DFT-HSE06 gives W on B's site in cubic BAs (space group F-43m) (charge -1, W relaxed off the site, like an interstitial beside a vacancy) (remark: rough, as its electronic state depends on the k-points; rough, as it relaxed to another structure than r2SCAN's; that move may be an artifact of one k-point) an interatomic distance from W to each of its 2 nearest B among the neighbours of W and of its original site of 2.15 angstrom, a spring constant for stretching between tungsten and each of the 2 closest boron atoms adjacent to it or to its initial position of 10.1 eV/Å², a W–B distance for the 3rd nearest B atom among the neighbors of W and of its initial site of 2.25 angstrom, a W–B stretching force constant for the 3rd nearest B among the neighbors of W and of its initial site of 9.8 eV/Å², a d(W–As) for the nearest As atom among the neighbours of W and of its original site of 2.46 angstrom and a k_stretch(W–As) for the As closest to W among those adjacent to it or to its initial site of 9.2 eV/Å².